α-Al2O3, calcium–zinc defect pair (Ca_Al–Zn_Al), charge -1, spin 1/2, about C1 symmetry, nucleus: O with 2 Al at 1.84 to 1.90 Å, 1 Zn at 2.04 Å and 1 Ca at 2.12 Å, 2.2 Å from the atom with the most spin by r²SCAN on HSE06 geometries → ¹⁷O NQCC -6.41 MHz, spin-up minus spin-down electron count in the atom's Voronoi cell 0.397 electrons